According to PET-OMAD-S (machine-learned potential), MgZnW2O8 in P2, no. 3 (remark: without LO-TO splitting) has a top zone-centre optical mode of 887 cm-1.
At the PBE level, In2WO6 in P4_2/mnm, no. 136 (-2% (001) biaxial strain) (remark: without LO-TO splitting) shows a top zone-centre optical mode of 826 cm-1.
According to PBEsol, Ruddlesden-Popper barium orthostannate in I4/mmm, no. 139 (remark: without LO-TO splitting) has a top zone-centre optical mode of 596 cm-1.
At the PET-OMat-S (machine-learned potential) level, Cu2AgSn in Fm-3m (remark: without LO-TO splitting) shows a top zone-centre optical mode of 156 cm-1.
At the SevenNet-l3i5 (machine-learned potential) level, PbLaSn2O6 in R32, no. 155 (remark: without LO-TO splitting) shows a top zone-centre optical mode of 428 cm-1.
At the CHGNet 0.3.0 (machine-learned potential) level, BiRuO3 in R3c (remark: doubtful: it relaxed to a cell whose proportions differ from the given one's by over 8%; without LO-TO splitting) shows a top zone-centre optical mode of 622 cm-1.
According to LAK, zirconium monogermanide in Fm-3m, no. 225 (remark: without LO-TO splitting) has a top zone-centre optical mode of 242 cm-1.
At the MACE-MPA-0 (machine-learned potential) level, Ge2Sn2S2TeSe in Pmm2, no. 25 (remark: without LO-TO splitting) shows a top zone-centre optical mode of 246 cm-1.